Simulation summary

the reaction MoI4(g) + 2 H2O(g) → Mo(s) + O2(g) + 4 HI(g) was studied in rev-vdW-DF2 (remark: this method missed its lab check, putting depositions too far uphill), where its electronic reaction energy equals 5.79 eV, its reaction free energy with each gas at 1 bar (200 °C) equals 4.18 eV, its reaction free energy with each gas at 1 bar (300 °C) equals 3.95 eV and its reaction free energy with each gas at 1 bar (400 °C) equals 3.71 eV.
Within optB88-vdW//rev-vdW-DF2, the reaction Ru(cod)(CO)3(g) + 2 CH3OH(g) → Ru(s) + 4 C2H4(g) + 2 HCHO(g) + 3 CO(g) (cod: 1,5-cyclooctadiene) (remark: this method missed its lab check, putting depositions too far uphill) is found to have an electronic reaction energy of 5.85 eV, a reaction free energy with each gas at 1 bar (200 °C) of 0.59 eV, a reaction free energy with each gas at 1 bar (300 °C) of -0.37 eV and a reaction free energy with each gas at 1 bar (400 °C) of -1.32 eV.
the reaction Rh(acac)3(g) + 9 O2(g) → Rh(s) + 9 CO2(g) + 6 CO(g) + 21/2 H2(g) (acac: acetylacetonate) was studied in r²SCAN+rVV10//rev-vdW-DF2 (remark: this method missed its lab check, putting depositions too far uphill), where its electronic reaction energy equals -24.01 eV, its reaction free energy with each gas at 1 bar (200 °C) equals -36.11 eV, its reaction free energy with each gas at 1 bar (300 °C) equals -38.17 eV and its reaction free energy with each gas at 1 bar (400 °C) equals -40.24 eV.